Simulation summary

With r2SCAN+rVV10, we obtain for the reaction HfCp(NMe2)3 → C11H22HfN3* + H* (by C-H scission; HfCp(NMe2)3 = (cyclopentadienyl)tris(dimethylamido)hafnium) at a full inhibitor layer of ethanol (bound by EtOH → C2H5O* + ½ H2; 4.7 per nm²), less one molecule per cell, on clean Cu(111) surface (1.48 nm² supercell) (remark: the inhibitors move aside, over an unknown barrier) a C–H distance of the forming or breaking bond in the activated complex of 2.15 Å, a H–Cu distance of the forming or breaking bond in the activated complex of 1.70 Å and a C–Cu distance of the forming or breaking bond in the activated complex of 2.52 Å. Calculations on the reaction RuCpEt(CO)2 → C9H9O2Ru* + H* (by C-H scission; RuCpEt(CO)2 = dicarbonyl(cyclopentadienyl)(ethyl)ruthenium) at a full inhibitor layer of (dimethylamino)trimethylsilane (bound by SiMe3(NMe2) → SiC5H14N* + ½ H2; 1.9 per nm²) on bare Ru(0001) (1.57 nm² cell) with r2SCAN+rVV10 (remark: an unconfirmed saddle; the inhibitors move aside, over an unknown barrier) yield a C–H distance of the forming or breaking bond in the activated complex of 1.44 Å, a H–Ru distance of the forming or breaking bond in the activated complex of 1.68 Å and a C–Ru distance of the forming or breaking bond in the activated complex of 2.12 Å.